Calculated properties

| crystal | symmetry | method | remark | ΔH_f [eV atom⁻¹] | measured |
|---|---|---|---|---|---|
| Au9In3BiSb2 | R3, No. 146 | WC | doubtful: it includes the strain energy of another functional's geometry | 0.0 | - |
| silver antimony sulfide | P4mm, No. 99 | r2SCAN | - | -0.2 | AgSbS2 (phase not stated): formation enthalpy -0.267 eV/atom (298 K, EMF) |
| Pt2PdCu3 | P4/mmm, No. 123 | MS-B86bl | doubtful: it includes the strain energy of another functional's geometry | -0.1 | - |
| Ba5Sr3Ca2Zn2 | Imm2, No. 44 | r²SCAN+SOC | - | 0.0 | - |